Calculated properties

Q: What does RPBE//r2SCAN+rVV10 give for the etch step (*NH)(*O)2SiF + HF(g) + HF(g) → (*NH)(*O)SiF2 + *OH + HF(g) (HF breaking the Si-O back bond, with a second HF as the proton's relay; NH in place of one of the site's O neighbours) on α-cristobalite SiO$_{2}$(101) at a single-silanol coverage of 4.9 groups/nm² (1.63 nm² surface cell) (remark: not checked against measurements)?
A: The coadsorption energy E$_{coads}$ of both reactant molecules (negative = bound) is -0.72 eV, the reaction energy from separated reactants to separated products is 0.53 eV, the ΔE$_{rxn}$ (separated reactants → separated products, best site found) is -0.05 eV and the reaction energy from separated reactants to adsorbed products is 0.28 eV.